First-principles data

bare Rh(111), O atom (in CO; bonded to C; O-C 1.15 Å) of reacted Cr(CO)6 (split into C4CrO4 (on Rh) and 2 × CO (on Rh)), coverage 1.01 per nm² / PBEsol ΔSCF on r2SCAN+rVV10 geometries (remark: not checked against measurements; other products may be lower) / BE(O 1s) + Φ(adsorbate-free surface) − BE(O 1s, O bonded to C in Cr(CO)6 gas): -2.58 eV
amorphous SiO2 with a surface fluorine density of 4.1 nm⁻², O atom (bonded to C and Hf, and to Si of the surface) of intact adsorbed Hf(OMe)4, surface coverage 0.69 nm⁻² / HSE06 ΔSCF on r2SCAN+rVV10 geometries (remark: not checked against measurements; one small patch, and a learned potential made the glass; the surface is metastable, as it has a lower form; at best metastable, as a reacted form is lower) / binding-energy shift ΔE_b of the O 1s photoemission peak, with O attached to C and Hf in gaseous hafnium(IV) methoxide as the reference: 2.18 eV
amorphous HfO2 with a surface fluorine density of 6.7 nm⁻², O atom (bonded to N, and to Hf of the surface) of intact adsorbed N2O, surface coverage 0.84 nm⁻² / HSE06 ΔSCF on r2SCAN+rVV10 geometries (remark: not checked against measurements; one small patch, and a learned potential made the glass; the surface is metastable, as it has a lower form) / ΔBE(O 1s) vs. O bonded to N in N2O(g): 0.00 eV
indium zinc oxide (amorphous, 5 In per 1 Zn), O atom (neighbours In at 2.10 Å (which has 5 O), In at 2.11 Å (5 O), In at 2.14 Å (5 O); 1.68 Å from the defect) at an O vacancy (charge +2; the missing O was bonded to 3 In and 1 Zn; nearest metals In at 2.2 Å, In at 2.3 Å, Zn at 2.7 Å, In at 2.7 Å and In at 3.4 Å) / LAK ΔSCF on r2SCAN geometries (remark: not checked against measurements; a learned potential made the glass; without the cell's charged background, about 0.2 eV higher per unit of positive charge) / ΔBE(O 1s) relative to the O mean in the defect-free film: 0.25 eV
HfO2/SiO2/Si(110), O atom (bonded to 4 Hf at 2.15 to 2.27 Å; 2.5 Å from the defect's centre; 1.3 Å into the amorphous HfO2 from the SiO2/HfO2 interface nearest the channel's upper face) at an O vacancy (charge 0; 1.0 Å into the amorphous SiO2 from the SiO2/HfO2 interface nearest the channel's upper face) in a stack / HSE06 ΔSCF (remark: atoms' shifts narrowly missed their lab check; one small model of the interface) / O 1s binding energy shift with respect to the same atom without the defect: 0.06 eV
hydroxylated α-Al2O3(0001), with 15.3 bridging OH per nm², O atom (in C4H10AlO3; bonded to O and C; accepting an H bond from O) of the adsorbed product of the step O-AlEt2* + O3 → O-AlEt(CH2CH2-OOOH)* (earlier: AlEt3 monomer binds at O-H and loses Et as C2H6), coverage 0.73 per nm² / r2SCAN ΔSCF on r2SCAN+rVV10 geometries (remark: not checked against measurements; the product may have lower forms; less sure, as electrons probably drifted into a level that the hole pulls down) / O 1s binding energy shift relative to O bonded to O in gas-phase O3: -3.78 eV / final-state contribution to the O 1s core-level shift relative to O bonded to O in gas-phase O3: -1.96 eV
gallium zinc oxide (amorphous, 1 Ga per 2 Zn), O atom (of a hydroxyl; neighbours Zn at 2.08 Å (which has 4 O), Zn at 2.21 Å (3 O), Zn at 2.24 Å (5 O); H at 0.969 Å; 0.97 Å from the defect) at interstitial H (charge -1; as a hydroxyl; nearest metals Zn at 2.3 Å, Zn at 2.4 Å, Zn at 2.6 Å, Zn at 2.7 Å and Ga at 3.0 Å) / HSE06 ΔSCF on r2SCAN geometries (remark: a learned potential made the glass; metals trap two of the electrons, and in HSE06 such forms are almost never as stable as charge +1; includes a lasting rearrangement of the glass; without the cell's charged background, about 0.2 eV higher per unit of positive charge) / ΔBE(O 1s) relative to the O mean in the defect-free film: 0.62 eV
a-HfO2 on a-InGaZnO4, O atom (bonded to 3 Hf at 2.03 to 2.07 Å; 2.4 Å from the defect's centre; 1.9 Å into the amorphous HfO2 from the interface) at an O vacancy (charge 0; 1.8 Å into the amorphous HfO2 from the interface) in a stack / r2SCAN ΔSCF on HSE06 geometries (remark: atoms' shifts narrowly missed their lab check; one small model of the interface; this charge may be bound only by the small cell) / O 1s core-electron binding energy shift (ΔCEBE), zeroed at the interior average of the amorphous HfO2 film without the defect: 0.17 eV
bare Ir(111), O atom (bonded to C and Ir, and to Ir of the surface; one of 3 alike) of intact adsorbed Ir(acac)3, coverage 0.63 per nm² / RPBE ΔSCF on r2SCAN+rVV10 geometries (remark: not checked against measurements) / core-level O 1s binding-energy shift (relative to O bonded to C and Ir in gaseous Ir(acac)3, after adding the adsorbate-free surface's work function): -0.20 eV
amorphous In-Ga-Zn oxide (In:Ga:Zn = 2:3:1), O atom (neighbours Ga at 1.82 Å (which has 4 O), Ga at 1.91 Å (5 O), In at 2.17 Å (6 O)), defect-free, quenched sample 6 / LAK ΔSCF on r2SCAN geometries (remark: not checked against measurements; a learned potential made the glass) / ΔBE(O 1s) relative to the O mean in the defect-free film: -0.45 eV
amorphous multicomponent oxide with In, Ga and Zn cations in a mole ratio of 1:1:2, O atom (neighbours Ga at 1.85 Å (which has 4 O), Zn at 1.99 Å (3 O), Zn at 2.07 Å (3 O), Zn at 2.10 Å (4 O); 2.45 Å from the defect) at an O vacancy (charge 0; the missing O was bonded to 1 Ga and 3 Zn; nearest metals Ga at 1.4 Å, Zn at 1.7 Å, Zn at 1.7 Å, Zn at 2.3 Å and Zn at 3.3 Å) / r2SCAN ΔSCF (remark: not checked against measurements; a learned potential made the glass) / ΔBE(O 1s) relative to the O mean in the defect-free film: 0.16 eV
amorphous In-Ga-Zn oxide (In:Ga:Zn = 5:1:3), O atom (of a hydroxyl; neighbours Zn at 2.02 Å (which has 5 O), In at 2.17 Å (5 O), In at 2.54 Å (6 O); H at 1.007 Å; 1.01 Å from the defect) at interstitial H (charge -1; as a hydroxyl; nearest metals Zn at 2.3 Å, In at 2.6 Å, Ga at 2.8 Å, In at 2.9 Å and Zn at 3.0 Å) / HSE06 ΔSCF on r2SCAN geometries (remark: a learned potential made the glass; it may ionize in a larger cell; metals trap two of the electrons, and in HSE06 such forms are almost never as stable as charge +1; without the cell's charged background, about 0.2 eV higher per unit of positive charge) / ΔBE(O 1s) relative to the O mean in the defect-free film: 0.97 eV